Crystal	Case	Method	Remark	Result
clean (100)-oriented TiN surface	reaction RuO4 → RuO3* + O* at a full inhibitor layer of trimethoxy(propyl)silane (bound by Si(nPr)(OMe)3 → SiC5H13O2* + CH3O*; 1.7 per nm²), less one molecule per cell,, 1.78 nm² cell	optB88-vdW//r2SCAN+rVV10	not checked against measurements; from a constrained structure, not a true saddle; its electronic state is in doubt	ΔETS (vs. separated reactants) -7.52 eV; ΔE‡ shift of the TS level by the inhibitor (inhibited − uninhibited, best site on each) -1.45 eV
SiH2OC(CH3)(CHC(CH3)(O))(a) fragmentation to SiHOC(CH3)(CHC(CH3)(O))(a) + H(a) on (110)-oriented CsCl-type RuSi with Ru and Si in the terminating layer	-	r2SCAN+rVV10//rev-vdW-DF2	not checked against measurements	reaction energy at infinite separation of the adsorbed species 0.21 eV